compound, symmetry, system, theory, remark, result
TaNbSi, Pnma, (210) surface, DFT-r2SCAN, "on (210), next to Ta", dissociation barrier of adsorbed CH4 (r2SCAN) 0.38 eV; r²SCAN barrier height E_b for dissociative chemisorption of gaseous CH4 0.20 eV; DFT-r2SCAN transition-state energy for bond cleavage in CH4 0.20 eV
ScRhZrRuTe2 (11-20) surface, #160, -, DFT-r2SCAN, "on (11−20), C next to Ru and Zr, H to Ru", dissociation barrier of adsorbed CH4 (r2SCAN) 0.51 eV; r²SCAN barrier height E_b for dissociative chemisorption of gaseous CH4 0.26 eV; DFT-r2SCAN transition-state energy for bond cleavage in CH4 0.26 eV
Na17CaMg18RhBi17 (001) surface, #8, -, DFT-r2SCAN, "on the Na8Ca side of (001), C next to Ca and Rh, H to Rh", dissociation barrier of adsorbed CH4 (r2SCAN) 0.61 eV; r²SCAN barrier height E_b for dissociative chemisorption of gaseous CH4 0.53 eV; r2SCAN dissociative adsorption energy of CH4 (adjacent fragments) -0.36 eV; DFT-r2SCAN transition-state energy for bond cleavage in CH4 0.53 eV